First-principles data

formula & case & method & remark & thermochemical threshold at 0 K [eV] \\
\hline
gas-phase ion-pair formation e⁻ + B(NH2)(NHtBu)2 → B(NHtBu)2⁺ + NH2⁻ + e⁻ & - & PBE0-D3(BJ)//ωB97X-D3(BJ) & not checked against measurements & 9.32 \\
the gas-phase dissociative electron attachment e⁻ + SnMe3(iPr) → SnMe2(iPr) + CH3⁻ & - & CCSD(T)//ωB97X-D3(BJ) & not checked against measurements & 2.94 \\
gas-phase ion-pair formation e⁻ + Te(SMe)2 → Te(SMe)⁻ + SMe⁺ (rearranged) + e⁻ & - & ωB97M-V//ωB97X-D3(BJ) & not checked against measurements & 8.03 \\
gas-phase dissociative ionization e⁻ + CrO2H(NMe2) → Cr(O)H(NMe2) + O⁺ + 2 e⁻ & - & r2SCAN-D4//ωB97X-D3(BJ) & not checked against measurements; the double hybrid and the other functionals disagree & 19.54 \\
gas-phase electron-impact dissociative ionization of Co(CO)$_2$(NO)·THF to Co(CO)$_2$(NO)⁺ + neutral THF, with 2 electrons outgoing & thf: tetrahydrofuran & PBE0-D3(BJ)//ωB97X-D3(BJ) & not checked against measurements & 8.30 \\
gas-phase dissociative ionization e⁻ + InCl2(iPr-amd) → InCl(iPr-amd) + Cl⁺ + 2 e⁻ & iPr-amd: N,N'-diisopropylacetamidinato & PBE0-D3(BJ)//ωB97X-D3(BJ) & not checked against measurements & 17.01 \\
the gas-phase dissociative ionization e⁻ + NbF5(py) → NbF5⁺ + pyridine + 2 e⁻ & py: pyridine & B2GP-PLYP-D3(BJ)//ωB97X-D3(BJ) & not checked against measurements & 14.62 \\
gas-phase dissociative ionization e⁻ + SiH2(SMe) → SiH2 + SMe⁺ (rearranged) + 2 e⁻ & - & PBE0-D3(BJ)//ωB97X-D3(BJ) & not checked against measurements & 10.92 \\
gas-phase dissociative ionization e⁻ + Zr(SiH3)(NMe2)3 → Zr(SiH3)(NMe2)2 + NMe2⁺ (rearranged) + 2 e⁻ & - & PBE0-D3(BJ)//ωB97X-D3(BJ) & not checked against measurements & 9.77 \\
gas-phase dissociative ionization e⁻ + Pt(MeCp)Me2(NH2) → Pt(MeCp)Me(NH2)⁺ + CH3 + 2 e⁻ & - & r2SCAN-D4//ωB97X-D3(BJ) & not checked against measurements & 7.83 \\
gas-phase dissociative ionization e⁻ + YCl2(NMe2) → YCl(NMe2)⁺ + Cl + 2 e⁻ & - & ωB97M-V//ωB97X-D3(BJ) & not checked against measurements & 11.16 \\
gas-phase dissociative electron attachment e⁻ + Si(OMe)3(acac) → Si(OMe)3⁻ + acac & acac: acetylacetonato & B2GP-PLYP-D3(BJ)//ωB97X-D3(BJ) & not checked against measurements & 3.15 \\
gas-phase dissociative ionization e⁻ + NbCl5(SMe2) → NbCl4(SMe2) + Cl⁺ + 2 e⁻ & - & B2GP-PLYP-D3(BJ)//ωB97X-D3(BJ) & not checked against measurements & 15.90 \\
gas-phase dissociative electron attachment e⁻ + MnCp(CO)(PH3) → MnCp(PH3)⁻ (as loosely held pieces) + CO & - & B2GP-PLYP-D3(BJ)//ωB97X-D3(BJ) & not checked against measurements; a ground state's spin is unsure; spin-contaminated & 0.19 \\
the gas-phase ion-pair formation e⁻ + BMe2(SiMe3) → BMe(SiMe3)⁺ + CH3⁻ + e⁻ & - & B2GP-PLYP-D3(BJ)//ωB97X-D3(BJ) & not checked against measurements & 10.13 \\
gas-phase dissociative electron attachment e⁻ + BH(tBu)2 → B(tBu)2⁻ + H & - & PBE0-D3(BJ)//ωB97X-D3(BJ) & not checked against measurements; a ground state's spin is unsure & 4.30 \\
the gas-phase dissociative ionization e⁻ + Cr(CO)4(PF3) → Cr(CO)4 + PF3⁺ + 2 e⁻ & - & B2GP-PLYP-D3(BJ)//ωB97X-D3(BJ) & not checked against measurements & 13.02 \\
gas-phase DI channel e⁻ + AsH$_{2}$(NiPr$_{2}$) → 2e⁻ + AsH(NiPr$_{2}$)⁺ + H & - & r2SCAN-D4//ωB97X-D3(BJ) & not checked against measurements & 9.11 \\
gas-phase dissociative electron attachment e⁻ + P(OH)(OiPr)2 → P(OH)(OiPr)⁻ (as loosely held pieces) + OiPr & - & B2GP-PLYP-D3(BJ)//ωB97X-D3(BJ) & not checked against measurements; a ground state's spin is unsure & 3.43 \\
the gas-phase dissociative electron attachment e⁻ + GeMe3(NSi2H6) → GeMe3⁻ + NSi2H6 & - & CCSD(T)//ωB97X-D3(BJ) & not checked against measurements & 3.06 \\
the gas-phase dissociative ionization e⁻ + IrCp(vtms)(CO) → Ir(vtms)(CO) + Cp⁺ + 2 e⁻ & vtms: vinyltrimethylsilane & PBE0-D3(BJ)//ωB97X-D3(BJ) & not checked against measurements & 12.31 \\
the gas-phase dissociative electron attachment e⁻ + SnEt2Cl2 → SnEtCl2 + C2H5⁻ & - & CCSD(T)//ωB97X-D3(BJ) & not checked against measurements & 3.01 \\
gas-phase dissociative electron attachment e⁻ + AsMe2(SiMe3) → AsMe2⁻ + SiMe3 & - & ωB97M-V//ωB97X-D3(BJ) & not checked against measurements & 2.23 \\
gas-phase ion-pair formation e⁻ + S(OH)(OtBu) → S(OtBu)⁺ (as loosely held pieces) + OH⁻ + e⁻ & - & r2SCAN-D4//ωB97X-D3(BJ) & not checked against measurements & 9.00 \\
gas-phase dissociative ionization e⁻ + CoCp(PF3) → CoCp⁺ + PF3 + 2 e⁻ & - & r2SCAN-D4//ωB97X-D3(BJ) & not checked against measurements & 9.03 \\
electron-attachment-induced fragmentation of an isolated Co(SiH$_{3}$)(CO)$_{4}$ molecule into isomerized Co(SiH$_{3}$)(CO)$_{3}$⁻ and CO & - & PBE0-D3(BJ)//ωB97X-D3(BJ) & not checked against measurements; the double hybrid and the other functionals disagree & -0.64 \\
gas-phase ion-pair formation e⁻ + SnMe2(iPr) → SnMe2⁻ + iPr⁺ + e⁻ & - & CCSD(T)//ωB97X-D3(BJ) & not checked against measurements & 8.04 \\
gas-phase dissociative ionization e⁻ + Zr(OMe)3(OSiMe3) → Zr(OMe)2(OSiMe3)⁺ (rearranged) + OCH3 + 2 e⁻ & - & r2SCAN-D4//ωB97X-D3(BJ) & not checked against measurements & 10.29 \\
gas-phase dissociative ionization e⁻ + Ir(NMe2)3 → Ir(NMe2)2 + NMe2⁺ (rearranged) + 2 e⁻ & - & r2SCAN-D4//ωB97X-D3(BJ) & not checked against measurements & 8.89 \\
gas-phase dissociative ionization e⁻ + MgCl(SMe) → MgCl + SMe⁺ (rearranged) + 2 e⁻ & - & CCSD(T)//ωB97X-D3(BJ) & not checked against measurements & 11.08 \\
gas-phase ion-pair formation e⁻ + NbF5(SMe2) → NbF5⁻ + Me2S⁺ + e⁻ & - & ωB97M-V//ωB97X-D3(BJ) & not checked against measurements & 7.51 \\
gas-phase ion-pair formation e⁻ + Cu(hfac)2 → Cu(hfac)⁺ + hfac⁻ + e⁻ & hfac: hexafluoroacetylacetonato & PBE0-D3(BJ)//ωB97X-D3(BJ) & not checked against measurements & 7.98 \\